DFT results

Crystal; Symmetry; Case; Method; Average nearest-neighbor distance [angstrom]; Shortest Al nearest-neighbour distance [angstrom]; Longest Al bond length in the first coordination shell [angstrom]
Rh-Ni-Al compound Rh2NiAl4; R-3m; -4.5% biaxial strain parallel to (0001), zero out-of-plane strain; r²SCAN; 2.417; 2.369; 2.962